First-principles data

Formula & Symmetry & System & Method & Remark & Result \\
\hline
reaction Ni(CH2CHCH2)Cp(g) + SiH4(g) → NiSi(s) + 8/5 CpH(g) + 11/5 H2(g) & - & - & ωB97M(2) with measured sublimation enthalpies and rev-vdW-DF2's formation energy of the solid & the same calculation in ωB97M-V missed its lab check & change in enthalpy on reaction, ΔH, at 298 K -0.10 eV \\
amorphous In-Ga-Zn-O (In:Ga:Zn = 1:1:4) & - & Zn atom (with a share of the trapped electrons; neighbours O at 1.93 and 2.03 Å; nearest metal Zn at 2.42 Å; 1.53 Å from the defect) at an O vacancy (charge 0; the missing O was bonded to 1 In and 3 Zn; nearest metals Zn at 1.5 Å, Zn at 1.7 Å, Zn at 1.8 Å, In at 2.3 Å and Zn at 3.3 Å) & r2SCAN ΔSCF & not checked against measurements; a learned potential made the glass & core-electron binding energy shift ΔCEBE of Zn 2p from the Zn mean in the defect-free film 0.81 eV \\
amorphous In-Ga-Zn-O (In:Ga:Zn = 1:3:2) & - & 13 non-hydroxyl O atoms (those within 4 Å of the defect) at interstitial H (charge +1; as a hydroxyl; nearest metals Ga at 2.4 Å, Ga at 2.5 Å, Ga at 2.5 Å, Ga at 2.7 Å and In at 3.2 Å) & DFT-r2SCAN & not checked against measurements; a learned potential made the glass; without the cell's charged background, about 0.2 eV higher per unit of positive charge & site-averaged initial-state O 1s CLBE shift relative to the same sites without the defect 0.22 eV \\
N dopant at the O site of amorphous In-Zn-O with cation ratio In:Zn = 2:1 & - & O site originally coordinated by three In at 2.11, 2.14 and 2.16 Å and one Zn at 2.39 Å & DFT-r2SCAN & a learned potential made the glass; not checked against measurements, and a related check on crystals missed; a single hole may be bound too weakly; one site in one model; in a larger cell the conduction band may take its electrons & U_eff 0.46 eV \\
RuO4 adsorbed on Ru(10-15) & - & - & detailed balance with unit sticking on RPBE//rev-vdW-DF2 & the same calculation in rev-vdW-DF2 missed its lab check on binding energies & base-10 logarithm of the desorption rate constant in s⁻¹ at 200 °C -31.9; base-10 logarithm of the desorption rate constant in s⁻¹ at 300 °C -23.3; base-10 logarithm of the desorption rate constant in s⁻¹ at 400 °C -17.4 \\
amorphous ternary oxide containing indium and zinc in a mole ratio of 1 to 5 & - & O atom (bonded to 4 Zn; 2.85 Å from the defect) at an O vacancy holding two H (charge 0; as two H on metals; the missing O was bonded to 1 In and 3 Zn; nearest metals Zn at 2.0 Å, Zn at 2.1 Å, In at 2.4 Å, Zn at 2.6 Å and Zn at 2.6 Å) & LAK on r2SCAN geometries & such values missed their lab check; a learned potential made the glass & ¹⁷O quadrupole coupling constant (C_Q) 1.62 MHz \\
low-density amorphous InGaZnO$_{4}$ (5.53 g/cm³) & - & O atom (bonded to 1 In and 3 Zn; 3.81 Å from the defect) at an O vacancy (charge +2; the missing O was bonded to 1 In, 1 Ga and 2 Zn; nearest metals Ga at 2.4 Å, In at 2.5 Å, Zn at 2.5 Å, Zn at 2.8 Å and Ga at 3.2 Å) & DFT-r2SCAN & such values missed their lab check; a learned potential made the glass & ¹⁷O quadrupole coupling constant (C_Q) 2.72 MHz; quadrupolar asymmetry parameter η$_{Q}$ 0.10 \\
Pca2₁ Hf$_{0.5}$Zr$_{0.5}$O$_{2}$ with 6.25% Gd on cation sites, compensated by vacancies on 1.56% of O sites & - & (001) film, biaxial strain ε = +2%, one quasi-random cation arrangement in a Hf$_{15}$Zr$_{15}$Gd$_{2}$O$_{63}$ cell & r2SCAN+rVV10 & not checked against measurements & unit-cell dimension a 5.374 Å; lattice constant b 5.159 Å; cell length c 5.036 Å \\
AlMeCl2 adsorbed on fluorinated α-Al2O3(0001), with 15.3 bridging F per nm² & - & molecularly adsorbed at 0.73 per nm² & ωB97M-V//r2SCAN+rVV10 & not checked against measurements; counts from the monomer, though the vapour can be largely dimers & adsorption energy (negative if bound) -0.45 eV \\
reaction Cu(CH3)* + H* → Cu* + CH4* on Al-terminated θ-CuAl2(001) & - & - & RPBE//rev-vdW-DF2 & this method puts whole depositions too far uphill; the surface itself rearranges & ΔE$_{r}$ (each adsorbed species calculated separately) -0.39 eV \\
Si$_{0.5}$Ge$_{0.5}$(100)-(2×1) with one Cl per dimer atom & - & etch step (*Si)SiCl3 + Cl(g) → *Si• + SiCl4(g) (Cl• breaking the last Si-Si back bond; once the site has reacted with 2 Cl2), periodic surface cell, 1.22 nm² in area & r2SCAN+rVV10 & not checked against measurements; includes the strain of a crowded layer; one random arrangement of the alloy; other bonds change too; without the halogen atom's spin-orbit coupling & reaction energy from the separated reactants to the separated products -4.21 eV; reaction energy to the adsorbed products, referenced to the separated reactants, excluding desorption -4.53 eV \\
calcium fluoride & No. 225 & CaF2 prototype, tensile axis ∥ [100], all other σ$_{ij}$ = 0 & DFT-r2SCAN & past the first instability in r2SCAN & minimum acoustic wave modulus ρv_min² (12.5% strain in tension) 13.8 GPa; minimum acoustic wave modulus ρv_min² (15% strain in tension) 8.5 GPa; minimum acoustic wave modulus ρv_min² (17.5% strain in tension) 2.9 GPa; minimum acoustic wave modulus ρv_min² (27.5% strain in tension) -19.1 GPa; minimum acoustic wave modulus ρv_min² (42.5% strain in tension) -42.7 GPa \\
HZO & No. 7 & F–vacancy complex (F$_{\mathrm{O}}$–V$_{\mathrm{O}}$), polar orthorhombic phase, Hf and Zr in alternate (001) planes, charge -3, on the O site with 2 Hf at 2.04 to 2.13 Å and 1 Zr at 2.17 Å and the O site with 2 Zr at 2.04 to 2.16 Å and 1 Hf at 2.13 Å, atom: Zr with 5 O at 2.21 to 2.75 Å, 1 F at 2.23 Å and 1 Zr at 3.04 Å, 1.7 Å from the defect & PBEsol ΔSCF on r2SCAN geometries & such values missed their lab check, which had only other elements; less sure, as charge may have moved towards the hole & binding-energy shift of the Zr 3d photoemission peak from its position in the defect-free material -3.09 eV \\
amorphous ternary oxide containing indium and gallium in a mole ratio of 2 to 1 & - & O atom (bonded to 2 In and 1 Ga at 1.86 to 2.12 Å) (the lower in coupling of 2 such), melt-quench model no. 2, without defects & r2SCAN with semicore states & such values missed their lab check; a learned potential made the glass & ¹⁷O quadrupole coupling constant (C_Q) 3.10 MHz \\
gas-phase dissociative ionization e⁻ + ZrF(NMe2)2 → ZrF(NMe2) + NMe2⁺ + 2 e⁻ & - & - & ωB97M-V//ωB97X-D3(BJ) & not checked against measurements; a ground state's spin is unsure; the ion is taken intact, though it has a lower isomer & thermochemical onset at 0 K 12.89 eV \\
Hf(HBr)NBr$_{3}$ on the mixed hafnium/nitrogen-terminated HfN (100) surface & - & - & rev-vdW-DF2 & this method missed its lab check; the program warned about an electronic state & formation energy relative to Hf(s), HBr(g), NH$_{3}$(g) and H$_{2}$(g) -8.83 eV \\